We ran r2SCAN+rVV10 on the etch step (*Si)2(*SiF)SiF + H2O(g) → (*Si)2(*SiF)Si(OH) + HF(g) (H2O replacing F) on F/Si(100)-(2×1) with F-Si-Si-F dimers (A_cell = 1.18 nm²) (remark: its k-points omit Γ, so the gap may be too wide) and found that its E_LUMO − E_vac of the slab (after the step, any gaseous product desorbed) is -4.98 eV.
When the etch step (*NH)(*O)2SiF + HF(g) + HF(g) → (*NH)(*O)SiF2 + *OH + HF(g) (HF breaking the Si-O back bond, with a second HF as the proton's relay; NH in place of one of the site's O neighbours) on α-cristobalite SiO2(101) slab terminated by 4.9 single Si–OH groups per nm² of surface (A_cell = 1.63 nm²) is calculated with HSE06-D3(BJ)//r2SCAN+rVV10, the E_LUMO − E_vac of the slab (after the step, any gaseous product desorbed) is -1.52 eV.